LAK on r2SCAN geometries predicts that an O atom (bonded to 2 In, 1 Ga and 1 Zn at 1.85 to 2.57 Å) in amorphous InGaZnO4 (cooled at 270 K/ps) (defect-free, quenched sample 6) (remark: such values missed their lab check; a learned potential made the glass) has a ¹⁷O NMR quadrupolar coupling parameter C_Q of 2.10 MHz.